DFT (r2SCAN) predicts that Ag3BiSe4 (space group P-43m) has a lowest optical-branch frequency at the BZ center (negative for an imaginary mode) of 25.52 cm⁻¹. optB86b-vdW predicts that Ga3Al2Bi3Sb2 (space group C2) (remark: doubtful: it includes the strain energy of another functional's geometry) has a heat of formation of -0.01 eV per atom. DFT-PBEsol gives GePb2Si2C4Sn (space group P1) a polycrystalline longitudinal elastic wave velocity v_l of 5.534 km/s, a speed of sound (shear waves, polycrystal) of 3.266 km/s and a Debye characteristic temperature from elastic data of 427.2 K. hybrid DFT (HSE06) gives LaNiPdAs2 (space group I-4m2) (+0.5% biaxial strain in the (110) plane) a volume per atom of 18.3 Å³ per atom. DFT-PBEsol predicts that CsMg4As3 (space group P4/mmm) (remark: without LO-TO splitting) has a maximum zone-center phonon frequency (no LO-TO splitting) of 308 cm⁻¹. PET-OMat-S (machine-learned potential) predicts that Ni2CuAl3 (space group Cmmm) has a bulk modulus B of 144 GPa. Hartree-Fock predicts that Cd2SrWO6 (space group C2/m) has a bulk modulus B of 117 GPa. DFT-PBEsol predicts that Sr6HfO8 (space group Fm-3m) has a Poisson's ratio ν_H in the Hill approximation of 0.240, a polycrystalline longitudinal elastic wave velocity v_l of 5.628 km/s, a speed of sound (shear waves, polycrystal) of 3.292 km/s and a Debye characteristic temperature from elastic data of 422.8 K. r²SCAN+rVV10 predicts that Cr5S4 (space group I4/m) (remark: not the ground state; doubtful) has a heat of formation of -0.58 eV per atom. DFT-PBEsol predicts that Li3Ti3Ir3SnSi2 (space group Imm2) (+2.25% biaxial strain in the (100) plane) has a strain energy E_s of 14.26 meV/atom and an average in-plane stress (tensile positive) of 7.050 GPa. PET-MAD-S 1.6 (machine-learned potential) predicts that ZnMoN2 (space group P63/mmc) has a lowest optical-branch frequency at the BZ center (negative for an imaginary mode) of 74.63 cm⁻¹, an average lattice thermal conductivity at room temperature of 20.81 W/(m K), an in-plane (⊥ c) lattice thermal conductivity at room temperature of 27.53 W/(m K), a lattice thermal conductivity in the c direction at room temperature of 7.356 W/(m K) and an average κ_L at room temperature (isotopically pure) of 24.51 W/(m K). DFT (LDA) predicts that Ca2BiSbO6 (space group C2/m) has a lowest optical-branch frequency at the BZ center (negative for an imaginary mode) of -41.16 cm⁻¹.